Formula	Symmetry	Functional	B_0 [GPa]
BeK2Rb2As2	R-3m, No. 166	PET-MAD-S 1.6 (machine-learned potential)	17
ordered ZnSe0.5Te0.5	R-3m, No. 166	PBEsol	72
ordered Ga0.5Al1.5NP	P3m1, No. 156	PBEsol	114
AgRbCsSb	P2_1/m, No. 11	PBEsol	16
Pb2AgLiBr6	R3, No. 146	MACE-MPA-0 (machine-learned potential)	21
Cd3Al3Sb3S2O	Cm	MACE-MPA-0 (machine-learned potential)	49
Zn2Cd3MgSe6	P1, No. 1	PBEsol	55
AlInMgTe4	I-4, No. 82	PET-OMat-S (machine-learned potential)	23
PdMnHf2	Fm-3m, No. 225	PET-OMat-S (machine-learned potential)	154
AuGeSb	P3m1, No. 156	PBEsol	83
InCu3Mg4	P4/mmm, No. 123	HSE06	60
V2WC3	Amm2, No. 38	PET-OMat-S (machine-learned potential)	332
Ge3SeTe2	P3m1, No. 156	PBEsol	46
ordered Mg2Zn0.5Cd0.5As2	Cm, No. 8	PBEsol	54
PbPt5	Cmmm, No. 65	PBEsol	225
Cr5W3	P4/mmm, No. 123	PBEsol	295
RhClI2	C2/m	MACE-MPA-0+D3(BJ) (machine-learned potential)	17
Cs3RbTe2	P-4m2	PET-OMAD-S (machine-learned potential)	11
TiNbZr2Si4	Pm, No. 6	MACE-MPA-0 (machine-learned potential)	160
ScYSeS	Cm, No. 8	PET-OMat-S (machine-learned potential)	84
AuRb2I	P4/mmm, No. 123	PET-OMat-S (machine-learned potential)	11
Co5Ni	P4/mmm	r2SCAN	210
Nb2Ca2O7	C2/m, No. 12	PET-OMAD-S (machine-learned potential)	91
YSi2NbO8	I-4m2	PBEsol	207
ordered Sn0.2Ge0.8Se0.8Te0.2	R3m, No. 160	LDA	50
Ca4AsBiO	I4mm	PBEsol	51
NaSeO4	P-1	r2SCAN	32
Cu4InY3O8	R-3m, No. 166	PBEsol	127
TiAu2Cs2S4	C222, No. 21	PET-MAD-S 1.6 (machine-learned potential)	31
ordered In0.5Al2.5As2Bi	P3m1, No. 156	PET-OMAD-S (machine-learned potential)	54
Sc3CuAs2Te2	P-4m2, No. 115	PBEsol	56
RhYC2	Amm2, No. 38	PET-MAD-S 1.6 (machine-learned potential)	168